Simulation summary

[r²SCAN] SrWN₃ (space group P1, no. 1), T/K = 600: median mean free path (MFP) of heat-conducting phonons = 14 nm, median speed of heat-carrying phonons = 2.6 km/s, median τph (heat carriers) = 5.0 ps
[r²SCAN] SrBiSbO6 (space group P-31c), at 600 K: median mean free path (MFP) of heat-conducting phonons = 19 nm, median speed of heat-carrying phonons = 2.5 km/s, median τph (heat carriers) = 7.1 ps
[HSE06 with spin–orbit coupling] HfO2 (space group P42/nmc), electrons: max. power factor/τ (T = 300 K) = 7.2 ×10¹⁰ W/(m K² s), max. power factor/τ (T = 600 K) = 24 ×10¹⁰ W/(m K² s), max. power factor/τ (T = 900 K) = 50 ×10¹⁰ W/(m K² s)
[r²SCAN] TlBS₂ (space group R3̄m, no. 166), T/K = 600: frequency ω at which the normalized cumulative κL of 100 nm grains reaches 50% = 130 cm-1, frequency ω at which the normalized cumulative κL of 100 nm grains reaches 90% = 326 cm-1
[r2SCAN with spin–orbit coupling] AgAuGa₂Te₄ (space group I4̄, no. 82), mobile electrons (remark: The undoped crystal's own electrons and holes change the coefficient by 10 μV/K or more up to 10¹⁸ per cm³ at 600 K and up to 10¹⁸ at 900 K, and the second set's often at heavier doping and lower temperature too. Those values hang on the gap, and on giving electrons and holes the same relaxation time. r2SCAN usually makes a gap too narrow. HSE06 gives these bands a gap of 0.58 eV): S (300 K, doping 1e+18 cm⁻³) = -103 uV/K, S (300 K, doping 1e+19 cm⁻³) = -41 uV/K
[HSE06] BaHgO2 (space group R-3m): clamped-ion dielectric permittivity ε(∞) = 3.22, optical index n = 1.80, n_max − n_min = 0.260, reflectivity below the band gap = 0.081, electronic polarizability = 9.69 Å³ per formula unit
[r2SCAN+U] Ga₂V₄O₉ (space group C2/c, no. 15): Ga a-axis RMS displacement at 298 K = 0.062 angstrom, rms vibrational amplitude of Ga in the b direction at 298 K = 0.060 angstrom, Ga c-axis RMS displacement at 298 K = 0.065 angstrom, V a-axis RMS displacement at 298 K = 0.058 angstrom, rms vibrational amplitude of V in the b direction at 298 K = 0.058 angstrom, V c-axis RMS displacement at 298 K = 0.061 angstrom
[r²SCAN] Sc₃SiS₂ (space group Immm, no. 71): Tc (μ* = 0.10) = 0.00 K, Tc (μ* = 0.16) = 0.00 K
[HSE06 with spin–orbit coupling] Cu₃PO₄ (space group I4̄2m, no. 121): intrinsic Seebeck coefficient along the a axis at 900 K = -554 uV/K, intrinsic Scc(900 K) = -691 uV/K
[r2SCAN+U and HSE06] GaWMoO6 (space group Pc): stiffness coefficient c46 = 2.5 GPa
[r2SCAN+U] MnF4 (space group I41/a), at 600 K: frequency ω at which the normalized cumulative κL of 100 nm grains reaches 50% = 49 cm-1, frequency ω at which the normalized cumulative κL of 100 nm grains reaches 90% = 204 cm-1
[r²SCAN] GdP (space group Fm3̄m, no. 225): phonon free energy at 50 K = 33 meV atom⁻¹, phonon free energy at 100 K = 29 meV atom⁻¹, phonon free energy at 200 K = 11 meV atom⁻¹, phonon free energy at 298 K = -17 meV atom⁻¹, phonon free energy at 600 K = -147 meV atom⁻¹, phonon free energy at 1000 K = -379 meV atom⁻¹